Formula; Symmetry; Case; Functional; Remark; Result
C4MoTa4; I4/m, No. 87; (101) slab, top layer Ta, then C and Ta; r2SCAN meta-GGA; -; work function 3.44 eV
Pr(HPO3)(H2PO2)·2H2O; P212121, No. 19; (001) slab, top layer H, then H and H; r2SCAN+rVV10; -; outer atoms move out from slab middle (H) -0.36 Å
Ca3SbO6; R-3; neutral Sb vacancy, site 3b at 0 0 0.5, Sb-rich; r2SCAN meta-GGA; -; unrelaxed formation energy 14.28 eV
CuKS3U; Cmcm, No. 63; (010) slab, top layer K, then 2 S; r2SCAN meta-GGA; -; outer atoms move out from slab middle (K) -0.45 Å
Br5Sn2Tl; I4/mcm, No. 140; (101) slab, top layer half a plane of Br, then Br and Sn; r2SCAN+rVV10; -; tensile surface stress averaged over directions 0.1 N/m
B2Ir5Sc2V; P4/mbm, No. 127; neutral vacancy on the vanadium sublattice, V-rich; r2SCAN meta-GGA; -; formation energy 1.43 eV
CdTe0.257S0.743; F-43m, No. 216; disordered solid solution; HSE06 hybrid DFT; -; calculated band gap 1.72 eV
monoclinic AlNbO4; C2/m; Al vacancy; r2SCAN with HSE06 band edges; further charges may be stable; emission width at 300 K (electron capture at charge -2) 0.70 eV
N6Sr5Ti2; C2/c, No. 15; Co-for-Ti substitution, in the growth that favours it most; r2SCAN with HSE06 band edges; further charges may be stable; "formation energy with Fermi level at valence band top (charge +3) 0.31 eV; formation energy with Fermi level at valence band top (charge +2) -0.30 eV; formation energy with Fermi level at valence band top (charge +1) 0.15 eV; formation energy with Fermi level at valence band top (charge 0) 1.05 eV; formation energy with Fermi level at valence band top (charge -1) 2.60 eV; formation energy with Fermi level at valence band top (charge -2) 4.81 eV"
GaO6Sc3; R-3, No. 148; N-for-O substitution, site 18f at 0.03 0.21 0.4, in the growth that favours it most; r2SCAN with HSE06 band edges; -; formation energy with Fermi level in mid gap 2.31 eV
Cr4Nb2Si5; Ibam, No. 72; (110) slab, top layer Si, then Si and, on the other side, top layer Si, then Si and 3 Cr; r2SCAN meta-GGA; -; "mean surface energy 1.93 J/m²; mean tensile surface stress averaged over directions 1.7 N/m"
AgAl0.5Ga0.5Se2; I-42d; random alloy; r2SCAN meta-GGA; -; formation energy -0.64 eV per atom
Na3AlH6; P21/c; (010) surface, ending in H over H and NaH; r2SCAN meta-GGA; -; surface energy 0.48 J/m²
Cs3LiTi7O16; P1; V on Li's site; HSE06 hybrid DFT; further charges may be stable; "transition level above valence band (+4/+3) 1.63 eV; transition level below conduction band (+4/+3) 2.93 eV; transition level above valence band (+3/+2) 2.27 eV; transition level below conduction band (+3/+2) 2.28 eV; transition level above valence band (+2/+1) 3.94 eV; transition level below conduction band (+2/+1) 0.62 eV"
cation-ordered rock-salt Li3NbO4; -; Cl-for-O substitution, site 24g at 0.12 0.12 0.64; r2SCAN with HSE06 band edges; -; emission width at 300 K (hole capture at charge 0) 0.72 eV
AgGa2AsSe2; I-4m2; Ag vacancy, in the growth that favours it most; r2SCAN+rVV10 with HSE06 band edges; further charges may be stable; formation energy with Fermi level in mid gap 0.23 eV